Calculations on As1 Hf1 Sc1 Si1 [R3m, No. 160] with r2SCAN yield a bulk modulus B_0 of 103 GPa.
Calculations on Cu3 Pt2 [I4/mmm, No. 139] with r2SCAN yield an E_f of -0.14 eV per atom.
With HSE06, we obtain for Al4 As4 Mn1 Se1 [R3m, No. 160] a net magnetization of 0.00 μ_B/atom.
Calculations on tin tungstate (SnWO4) [Cmmm, No. 65] with r²SCAN+U yield a computed bandgap energy of 1.59 eV. Experiment gives SnWO4 (β, P213) an optical gap of 2.91 eV (powder, microcubes).
With r²SCAN+rVV10, we obtain for SnO [P-43n] a net magnetization of 0.00 μ_B/atom.
Calculations on Ba2 Nb5 O12 Ti3 [P4mm, No. 99] with r2SCAN yield an E_f of -2.83 eV per atom.
Calculations on Ag3 Hg1 O4 V1 [P1, No. 1] with r2SCAN yield a volume per atom of 15.4 Å³/atom.
With r2SCAN, we obtain for Dy6 O12 Te1 [P21/c, No. 14] (remark: 4f levels left out) a computed minimum direct band gap of 3.59 eV.
With r2SCAN, we obtain for a (105) slab of Al1 Si2 [I41/amd, No. 141] a work function of 4.35 eV.
Calculations on Sr4Be6AlSi [P-6m2] with r²SCAN+rVV10 yield a volume per atom of 22.2 Å³/atom.
With r²SCAN+rVV10, we obtain for Br4 Ca3 Mg1 Te2 [R3m, No. 160] a volume per atom of 30.9 Å³/atom.
Calculations on a (110) slab of Au2 Ba1 Bi2 [I4/mmm, No. 139] with r²SCAN+rVV10 yield a specific surface energy of 0.65 J m-2.